Computed values

| Formula | Symmetry | Functional | Remark | Mixing enthalpy with respect to P21/c In2Si2O7 and P21/c In2Ge2O7 [meV/atom] |
|---|---|---|---|---|
| In2SiGeO7 | P2_1 | MACE-MPA-0+D3(BJ) (machine-learned potential) | doubtful: the cell and its end members may not have kept one structure | 5.202 |